DFT results

Formula, Symmetry, Method, Remark, Result
Au2Ga2SeS3, C2, r²SCAN shifted to the HSE06 gap, -, calculated onset above band gap 0.46 eV; onset of direct absorption at 10 per μm 3.19 eV; direct absorption at 589 nm 0.00 per μm; efficiency of an ideal solar cell 0.5 μm thick by direct absorption 8.2 %
silver gallium aluminum sulfide (Ag2GaAlS4), "I-4, no. 82", r²SCAN shifted to the HSE06 gap, -, calculated onset above band gap 0.16 eV; onset of direct absorption at 10 per μm 3.94 eV; direct absorption at 589 nm 0.00 per μm; efficiency of an ideal solar cell 0.5 μm thick by direct absorption 6.4 %
CsNaPH, P3m1, r²SCAN+rVV10 shifted to the HSE06 gap, -, calculated onset above band gap 0.17 eV; onset of direct absorption at 10 per μm 2.98 eV; direct absorption at 589 nm 0.00 per μm; efficiency of an ideal solar cell 0.5 μm thick by direct absorption 17.2 %
Nb2Co2InBi, I-42d, r²SCAN shifted to the HSE06 gap, -, calculated onset above band gap 0.28 eV; onset of direct absorption at 10 per μm 1.74 eV; direct absorption at 589 nm 67 per μm; efficiency of an ideal solar cell 0.5 μm thick by direct absorption 26.3 %
rubidium copper iridium chloride (RbCuIrCl6), "C2, no. 5", r²SCAN+rVV10 shifted to the HSE06 gap, -, calculated onset above band gap 0.06 eV; onset of direct absorption at 10 per μm 1.88 eV; efficiency of an ideal solar cell 0.5 μm thick by direct absorption 20.9 %
yttrium bismuth hydride (Y2BiH3), "C2/m, no. 12", r²SCAN shifted to the HSE06 gap, -, calculated onset above band gap 0.35 eV; onset of direct absorption at 10 per μm 1.28 eV; direct absorption at 589 nm 33 per μm; efficiency of an ideal solar cell 0.5 μm thick by direct absorption 4.4 %
C15H14N2, "Fdd2, no. 43", r²SCAN+rVV10 shifted to the HSE06 gap, -, calculated onset above band gap 0.06 eV; onset of direct absorption at 10 per μm 3.03 eV; direct absorption at 589 nm 0.00 per μm; efficiency of an ideal solar cell 0.5 μm thick by direct absorption 3.3 %
Li3LaNp2S6, C2/m, r²SCAN shifted to the HSE06 gap, -, calculated onset above band gap 0.13 eV; onset of direct absorption at 10 per μm 2.09 eV; direct absorption at 589 nm 10 per μm; efficiency of an ideal solar cell 0.5 μm thick by direct absorption 24.5 %
Rb2Cu2PdBr6, C2/m, r²SCAN+rVV10 shifted to the HSE06 gap, -, calculated onset above band gap 0.18 eV; onset of direct absorption at 10 per μm 2.03 eV; efficiency of an ideal solar cell 0.5 μm thick by direct absorption 23.0 %
cesium zinc chromium selenide (CsZnCrSe3), "P2_1/m, no. 11", r²SCAN+rVV10 shifted to the HSE06 gap, -, calculated onset above band gap 0.30 eV; onset of direct absorption at 10 per μm 2.32 eV; direct absorption at 589 nm 2.6 per μm; efficiency of an ideal solar cell 0.5 μm thick by direct absorption 20.9 %
LaCa3P2N, "Immm, no. 71", r²SCAN shifted to the HSE06 gap, -, calculated onset above band gap 0.75 eV; onset of direct absorption at 10 per μm 2.62 eV; direct absorption at 589 nm 0.89 per μm; efficiency of an ideal solar cell 0.5 μm thick by direct absorption 16.2 %
Bi2MgVO6, P21/c, r²SCAN+U shifted to the HSE06 gap, -, calculated onset above band gap 0.23 eV; onset of direct absorption at 10 per μm 2.96 eV; direct absorption at 589 nm 0.00 per μm; efficiency of an ideal solar cell 0.5 μm thick by direct absorption 6.6 %
cadmium zinc telluride (CdZnTe2), "P3m1, no. 156", r²SCAN+rVV10 shifted to the HSE06 gap, -, calculated onset above band gap 0.10 eV; onset of direct absorption at 10 per μm 3.13 eV; direct absorption at 589 nm 2.7 per μm; efficiency of an ideal solar cell 0.5 μm thick by direct absorption 25.0 %
sodium iridium oxide (Na4IrO4), "I4/m, no. 87", r²SCAN shifted to the HSE06 gap, -, calculated onset above band gap 0.03 eV; onset of direct absorption at 10 per μm 2.50 eV; direct absorption at 589 nm 0.00 per μm; efficiency of an ideal solar cell 0.5 μm thick by direct absorption 9.1 %
barium rhodium oxide (Ba3Rh2O9), "R-3c, no. 167", r²SCAN shifted to the HSE06 gap, -, calculated onset above band gap 0.02 eV; onset of direct absorption at 10 per μm 2.28 eV; direct absorption at 589 nm 0.00 per μm; efficiency of an ideal solar cell 0.5 μm thick by direct absorption 18.6 %
lithium selenoindate, "R-3m, no. 166", r²SCAN shifted to the HSE06 gap, -, calculated onset above band gap 0.96 eV; onset of direct absorption at 10 per μm 3.24 eV; direct absorption at 589 nm 0.19 per μm; efficiency of an ideal solar cell 0.5 μm thick by direct absorption 9.4 %
Cs2TiI4, Fmmm, r²SCAN+U+rVV10 shifted to the HSE06 gap, -, calculated onset above band gap 1.06 eV; onset of direct absorption at 10 per μm 4.26 eV; direct absorption at 589 nm 0.00 per μm; efficiency of an ideal solar cell 0.5 μm thick by direct absorption 2.1 %
sodium terbium plutonium sulfide (Na4Tb3PuS8), "R-3m, no. 166", r²SCAN shifted to the HSE06 gap, 4f levels left out, calculated onset above band gap 0.29 eV; onset of direct absorption at 10 per μm 4.35 eV; direct absorption at 589 nm 0.00 per μm; efficiency of an ideal solar cell 0.5 μm thick by direct absorption 4.2 %
RhBa8As3Br4, "R-3m, no. 166", r²SCAN+rVV10 shifted to the HSE06 gap, -, calculated onset above band gap 0.16 eV; onset of direct absorption at 10 per μm 2.18 eV; direct absorption at 589 nm 2.1 per μm; efficiency of an ideal solar cell 0.5 μm thick by direct absorption 19.7 %
In11Sb3O24, "P1, no. 1", r²SCAN shifted to the HSE06 gap, -, calculated onset above band gap 0.51 eV; onset of direct absorption at 10 per μm 4.08 eV; direct absorption at 589 nm 0.00 per μm; efficiency of an ideal solar cell 0.5 μm thick by direct absorption 4.0 %
calcium silver oxide (CaAg2O4), "I4_1/a, no. 88", r²SCAN shifted to the HSE06 gap, -, calculated onset above band gap 0.24 eV; onset of direct absorption at 10 per μm 3.15 eV; direct absorption at 589 nm 0.00 per μm; efficiency of an ideal solar cell 0.5 μm thick by direct absorption 7.9 %
Ba3Bi2 intermetallic, "R-3c, no. 167", r²SCAN shifted to the HSE06 gap+SOC, -, calculated onset above band gap 0.14 eV; onset of direct absorption at 10 per μm 1.52 eV; direct absorption at 589 nm 30 per μm; efficiency of an ideal solar cell 0.5 μm thick by direct absorption 23.2 %
molybdenum bromide (MoBr6), "R-3, no. 148", r²SCAN+rVV10 shifted to the HSE06 gap, -, calculated onset above band gap 0.03 eV; onset of direct absorption at 10 per μm 1.18 eV; direct absorption at 589 nm 63 per μm; efficiency of an ideal solar cell 0.5 μm thick by direct absorption 24.6 %
mercury beryllium sulfide (Hg3BeS4), "I-42m, no. 121", r²SCAN shifted to the HSE06 gap, -, calculated onset above band gap 0.03 eV; onset of direct absorption at 10 per μm 2.72 eV; direct absorption at 589 nm 6.5 per μm; efficiency of an ideal solar cell 0.5 μm thick by direct absorption 31.7 %
KAuPuS3, Cmcm, r²SCAN+rVV10 shifted to the HSE06 gap, -, calculated onset above band gap 0.16 eV; onset of direct absorption at 10 per μm 1.70 eV; direct absorption at 589 nm 39 per μm; efficiency of an ideal solar cell 0.5 μm thick by direct absorption 27.3 %
ytterbium manganite, "P6_3cm, no. 185", r²SCAN+U shifted to the HSE06 gap, -, calculated onset above band gap 0.04 eV; onset of direct absorption at 10 per μm 3.17 eV; direct absorption at 589 nm 0.00 per μm; efficiency of an ideal solar cell 0.5 μm thick by direct absorption 9.5 %
sodium lead lanthanum sulfide (NaPb2LaS4), "I4/mmm, no. 139", r²SCAN+rVV10 shifted to the HSE06 gap, -, calculated onset above band gap 0.15 eV; onset of direct absorption at 10 per μm 2.31 eV; direct absorption at 589 nm 6.2 per μm; efficiency of an ideal solar cell 0.5 μm thick by direct absorption 28.6 %
titanium vanadium oxide (TiV7O12), "P1, no. 1", r²SCAN+U shifted to the HSE06 gap, -, calculated onset above band gap 0.08 eV; onset of direct absorption at 10 per μm 1.18 eV; direct absorption at 589 nm 23 per μm; efficiency of an ideal solar cell 0.5 μm thick by direct absorption 30.5 %
Al2MnCa2Si3O13, "P2_1/m, no. 11", r²SCAN+U shifted to the HSE06 gap, -, calculated onset above band gap 0.03 eV; onset of direct absorption at 10 per μm 4.33 eV; direct absorption at 589 nm 0.15 per μm; efficiency of an ideal solar cell 0.5 μm thick by direct absorption 14.2 %
barium yttrium copper sulfide (BaYCuS3), "Cmcm, no. 63", r²SCAN shifted to the HSE06 gap, -, calculated onset above band gap 0.64 eV; onset of direct absorption at 10 per μm 4.07 eV; direct absorption at 589 nm 0.00 per μm; efficiency of an ideal solar cell 0.5 μm thick by direct absorption 5.8 %
strontium manganese arsenide (Sr2MnAs2), "Ibam, no. 72", r²SCAN+rVV10 shifted to the HSE06 gap, -, calculated onset above band gap 0.11 eV; onset of direct absorption at 10 per μm 2.19 eV; direct absorption at 589 nm 4.6 per μm; efficiency of an ideal solar cell 0.5 μm thick by direct absorption 23.8 %
CaGaSiH, P3m1, r²SCAN shifted to the HSE06 gap, -, calculated onset above band gap 1.08 eV; onset of direct absorption at 10 per μm 2.13 eV; direct absorption at 589 nm 9.4 per μm; efficiency of an ideal solar cell 0.5 μm thick by direct absorption 7.6 %